Calculated properties

monoclinic Nb3CrMn8 in Cm, #8 by DFT (r2SCAN) -> density 7.32 g/cm³
cubic Ga17Al12 in I-43m, #217 by DFT (r2SCAN) -> density 5.00 g/cm³